Calculated properties

At the RPBE//ωB97M-V level, the gas-phase reaction Co(Me-amd)2 → CoH(Me-amd) + CH3NC(CH3)NCH2 (Me-amd: N,N'-dimethylacetamidinate) (remark: the same calculation in ωB97M-V missed its lab check on main-group barriers; the saddle lies below the separated products; a ground state's spin is unsure; a bond opens before this saddle, over an unknown barrier) shows an Eyring activation enthalpy at 298 K (single step) of 142.3 kJ mol⁻¹. At the r2SCAN-D4//ωB97X-D3(BJ) level, the gas-phase protolysis RhF6 + N2H4 → Rh(NH2NH)F5 + HF (remark: the same calculation in ωB97M-V missed its lab check on activation energies) shows a ΔH‡ for the quartet channel at T = 298 K referenced to the isolated reactants of -120.7 kJ mol⁻¹. At the CCSD(T)//PBE0-D3(BJ) level, the gas-phase reaction AlH2(hmds) → AlH + SiMe3(NHSiMe3) (hmds: bis(trimethylsilyl)amido) (remark: not checked against measurements) shows a one-step enthalpy of the transition state relative to the reactants at 298 K of 292.4 kJ mol⁻¹. At the rev-vdW-DF2//PBE0-D3(BJ) level, the gas-phase reaction cyclo[CH2CH2CH2CH2CH2CH2CHCH] → cyclo[CH2CH2CH2CH2CHCHCHCH] + H2 (remark: the same calculation in ωB97M-V missed its lab check on main-group barriers) shows an Eyring activation enthalpy at 298 K (single step) of 222.0 kJ mol⁻¹. At the CCSD(T)//PBE0-D3(BJ) level, the gas-phase reaction As(NEt2)3 → As(NHEt)(NEt2)2 + C2H4 (remark: not checked against measurements) shows a one-step enthalpy of the transition state relative to the reactants at 298 K of 263.1 kJ mol⁻¹. At the ωB97M-V//PBE0-D3(BJ) level, the gas-phase reaction Nb(NMe2)5 + H2O → Nb(NMe2)4(OH) + HNMe2 (remark: not checked against measurements; the reactants first form a complex; the barrier from the reactants' complex may be much higher) shows a HTS − ΣH(separated reactants) at 298 K, one step of -7.9 kJ mol⁻¹, an activation Gibbs energy ΔG‡ at 298 K and 1 bar for a single step, with separated reactants as the zero of energy of 41 kJ mol⁻¹, an activation Gibbs energy ΔG‡ at 500 K and 1 bar for a single step, with separated reactants as the zero of energy of 74 kJ mol⁻¹ and an activation Gibbs energy ΔG‡ at 700 K and 1 bar for a single step, with separated reactants as the zero of energy of 108 kJ mol⁻¹. At the r2SCAN-D4//ωB97X-D3(BJ) level, the gas-phase reaction CoCp2 + SiH(NH2)3 → CoHCp + Si(NH2)3(cyclo[CHCHCHCHCH]) (second reactant: a molecular model of a hydride on nitride; surface modeled: silicon nitride) (remark: not checked against measurements; the saddle lies below the separated products; another of the model's groups binds in the highest saddle, which may lie too low) shows a ΔH‡ for the quartet channel at T = 298 K referenced to the isolated reactants of 127.9 kJ mol⁻¹. At the PBE0-D3(BJ)//ωB97X-D3(BJ) level, the gas-phase reaction Si(CH3)3(N(CH3)2) + Si(NH2)4 → Si(CH3)3(NHSi(NH2)3) + HN(CH3)2 (second reactant: a molecular model of an amino group; surface modeled: silicon nitride) (remark: not checked against measurements) shows a singlet TS enthalpy relative to isolated reactants (T = 298 K) of 117.3 kJ mol⁻¹. According to ωB97M-V//PBE0-D3(BJ), the gas-phase reaction MoO2Cl2 + SiH4 → MoO2HCl + SiH3Cl (remark: not checked against measurements) has a HTS − ΣH(separated reactants) at 298 K, one step of 106.9 kJ mol⁻¹, an activation Gibbs energy ΔG‡ at 298 K and 1 bar for a single step, with separated reactants as the zero of energy of 148 kJ mol⁻¹, an activation Gibbs energy ΔG‡ at 500 K and 1 bar for a single step, with separated reactants as the zero of energy of 177 kJ mol⁻¹ and an activation Gibbs energy ΔG‡ at 700 K and 1 bar for a single step, with separated reactants as the zero of energy of 206 kJ mol⁻¹. At the PBE0-D3(BJ)//ωB97X-D3(BJ) level, the gas-phase reaction C6H5NH2 + Si(CH3)(OSiH3)3 → CH4 + Si(OSiH3)3(NHC6H5) (second reactant: a molecular model of a methyl; surface modeled: a low-k organosilicate) (remark: not checked against measurements) shows a singlet TS enthalpy relative to isolated reactants (T = 298 K) of 191.6 kJ mol⁻¹. According to r2SCAN-D4//PBE0-D3(BJ), the gas-phase reaction Mo(NtBu)2(NMe2)2 + HF → Mo(NtBu)2F(NMe2) + HNMe2 (remark: not checked against measurements; the reactants first form a complex; the barrier from the reactants' complex may be much higher) has a HTS − ΣH(separated reactants) at 298 K, one step of -37.9 kJ mol⁻¹. According to r2SCAN-D4//PBE0-D3(BJ), the gas-phase reaction ZnMe(NHEt) → ZnMe(NH2) + C2H4 (remark: not checked against measurements) has a one-step enthalpy of the transition state relative to the reactants at 298 K of 249.1 kJ mol⁻¹. According to ωB97M-V//PBE0-D3(BJ), the gas-phase reaction ZnCl(NiPr2) → ZnHCl + iPrN=CMe2 (remark: not checked against measurements) has a one-step enthalpy of the transition state relative to the reactants at 298 K of 165.7 kJ mol⁻¹, a one-step Gibbs energy of the transition state relative to the reactants at 298 K and 1 bar of 170 kJ mol⁻¹, a one-step Gibbs energy of the transition state relative to the reactants at 500 K and 1 bar of 171 kJ mol⁻¹ and a one-step Gibbs energy of the transition state relative to the reactants at 700 K and 1 bar of 172 kJ mol⁻¹. According to PBE0-D3(BJ)//ωB97X-D3(BJ), gas-phase ligand exchange between SiH(CH3)3 and AlH3 to form SiH2(CH3)2 and AlH2(CH3) (remark: not checked against measurements) has a singlet TS enthalpy relative to isolated reactants (T = 298 K) of 64.0 kJ mol⁻¹. At the r2SCAN-D4//ωB97X-D3(BJ) level, the gas-phase reaction Al(CH3)3 + cyclo[CH2SiH2CH2SiH2] → Al(CH2SiH2CH2SiH2CH3)(CH3)2 (second reactant: a molecular model of a carbosilane ring of two Si; surface modeled: a low-k organosilicate) (remark: not checked against measurements) shows a singlet TS enthalpy relative to isolated reactants (T = 298 K) of 77.9 kJ mol⁻¹. According to rev-vdW-DF2//PBE0-D3(BJ), the gas-phase reaction Zr(CH3O)(MeCp)2(CH3) → Zr(HCHO)(MeCp)2 + CH4 (remark: the same calculation in ωB97M-V missed its lab check on main-group barriers) has an Eyring activation enthalpy at 298 K (single step) of 115.3 kJ mol⁻¹. At the ωB97M-V//PBE0-D3(BJ) level, the gas-phase reaction Mg(EtCp)2 + NH3 → Mg(EtCp)(NH2) + EtCpH (remark: not checked against measurements; the saddle lies below the separated products; the barrier from the reactants' complex may be much higher) shows a HTS − ΣH(separated reactants) at 298 K, one step of 69.6 kJ mol⁻¹, an activation Gibbs energy ΔG‡ at 298 K and 1 bar for a single step, with separated reactants as the zero of energy of 112 kJ mol⁻¹, an activation Gibbs energy ΔG‡ at 500 K and 1 bar for a single step, with separated reactants as the zero of energy of 141 kJ mol⁻¹ and an activation Gibbs energy ΔG‡ at 700 K and 1 bar for a single step, with separated reactants as the zero of energy of 170 kJ mol⁻¹. According to r2SCAN-D4//PBE0-D3(BJ), the gas-phase reaction SbH2(nPr) → SbH3 + propene (remark: not checked against measurements) has a one-step enthalpy of the transition state relative to the reactants at 298 K of 216.7 kJ mol⁻¹. According to PBE0-D3(BJ), the gas-phase reaction Si(OEt)4 + H2O → Si(OH)(OEt)3 + EtOH (remark: not checked against measurements; the barrier from the reactants' complex may be much higher) has a HTS − ΣH(separated reactants) at 298 K, one step of 80.7 kJ mol⁻¹ and an Eyring activation entropy of one step at 298 K and 1 bar, with separated reactants as reference of -168 J/(mol K). According to ωB97M-V//PBE0-D3(BJ), the gas-phase reaction VEt4 + H2O → VEt3(OH) + C2H6 (remark: not checked against measurements; the barrier from the reactants' complex may be much higher) has a HTS − ΣH(separated reactants) at 298 K, one step of 34.0 kJ mol⁻¹, an activation Gibbs energy ΔG‡ at 298 K and 1 bar for a single step, with separated reactants as the zero of energy of 84 kJ mol⁻¹, an activation Gibbs energy ΔG‡ at 500 K and 1 bar for a single step, with separated reactants as the zero of energy of 117 kJ mol⁻¹ and an activation Gibbs energy ΔG‡ at 700 K and 1 bar for a single step, with separated reactants as the zero of energy of 149 kJ mol⁻¹. At the ωB97M-V//ωB97X-D3(BJ) level, the gas-phase reaction HfCpCl3 + cyclo[NHSiH2NHSiH2] → Hf(cyclo[NSiH2NHSiH2])CpCl2 + HCl (second reactant: a molecular model of a silazane ring of two Si; surface modeled: silicon nitride) (remark: not checked against measurements; the saddle lies below the separated products; a structure keeps a stray imaginary mode; a lower saddle may exist) shows a singlet TS enthalpy relative to isolated reactants (T = 298 K) of 50.1 kJ mol⁻¹. According to r2SCAN-D4//PBE0-D3(BJ), the gas-phase reaction Si(OMe)4 → SiH(OMe)3 + HCHO (remark: not checked against measurements) has a one-step enthalpy of the transition state relative to the reactants at 298 K of 305.2 kJ mol⁻¹. According to CCSD(T)//PBE0-D3(BJ), the gas-phase reaction BCl3 + H2O → BCl2(OH) + HCl (remark: not checked against measurements; the barrier from the reactants' complex may be much higher) has a HTS − ΣH(separated reactants) at 298 K, one step of 45.7 kJ mol⁻¹. According to ωB97M-V//PBE0-D3(BJ), the gas-phase reaction V(NEt2)4 → V(NHEt)(NEt2)3 + C2H4 (remark: not checked against measurements) has a one-step enthalpy of the transition state relative to the reactants at 298 K of 265.9 kJ mol⁻¹, a one-step Gibbs energy of the transition state relative to the reactants at 298 K and 1 bar of 269 kJ mol⁻¹, a one-step Gibbs energy of the transition state relative to the reactants at 500 K and 1 bar of 269 kJ mol⁻¹ and a one-step Gibbs energy of the transition state relative to the reactants at 700 K and 1 bar of 270 kJ mol⁻¹.